formula	theory	remark	result
reaction MoCp2Cl2* + Si(CH3)3* → MoCp2Cl* + SiCl(CH3)3* on Mo(110)	harmonic transition-state theory on RPBE//rev-vdW-DF2	the barrier may be far too high, as the path may not begin at the reactant's lowest pose	log10 k_fwd (s⁻¹ per site, unit coverages) at 200 °C -13.2; log10 k_fwd (s⁻¹ per site, unit coverages) at 300 °C -8.5; log10 k_fwd (s⁻¹ per site, unit coverages) at 400 °C -5.3; log10 of the site-normalized backward rate constant in s⁻¹ at unit coverages, 300 °C -22.8
surface reaction HCOOH_ads → COOH_ads + H_ads on single-crystal Ru(10-11)	harmonic transition-state theory on rev-vdW-DF2	this method missed its lab check on barriers	log10 of the forward rate constant in s⁻¹ at 200 °C 13.0; log10 of the forward rate constant in s⁻¹ at 300 °C 13.1; log10 of the forward rate constant in s⁻¹ at 400 °C 13.1; log10 of the site-normalized backward rate constant in s⁻¹ at unit coverages, 300 °C 4.6; log10 of the probability of reaction per surface impingement from the gas at 300 °C 0.0